Calculated properties

Calculations on polar orthorhombic (Pca21) HfO2 with La on 12.5% of the cation sites and compensating vacancies on 3.12% of the O sites (clamped to the polar phase's (001) plane at +2% biaxial strain, in its own lowest orientation, one quasi-random Hf28La4O62 cell) with r2SCAN+rVV10 yield an effective coordination number of La of 7.1, an average bond length of La of 2.436 angstrom, an effective coordination number of Hf of 6.3, an average bond length of Hf of 2.128 angstrom, an effective coordination number of O of 3.1 and an average bond length of O of 2.142 angstrom.
With r2SCAN+rVV10, we obtain for polar orthorhombic (Pca21) Hf0.25Zr0.75O2 with La on 6.25% of the cation sites and compensating vacancies on 1.56% of the O sites (stress-free, one quasi-random Zr23Hf7La2O63 cell) an effective coordination number of La of 6.6, an average bond length of La of 2.395 angstrom, an effective coordination number of Zr of 6.6, an average bond length of Zr of 2.145 angstrom, an effective coordination number of Hf of 6.6 and an average bond length of Hf of 2.127 angstrom.